* first transition state in the aqueous cleavage of the Si-Cl bond of Si(OH)3-Cl by acid hydrolysis with H3O⁺, 3 further explicit waters, etchant at 1 mol/L, associative path; at this point: Si-O forms: ωB97M-V/SMD//B3LYP-D4 Wiberg bond index of the Si–Cl bond to the leaving group 0.76, IAO charge on the central Si atom 1.77 e, net atomic charge of the leaving Cl from IAO population analysis -0.43 e, Si-O WBO (bond being formed) 0.20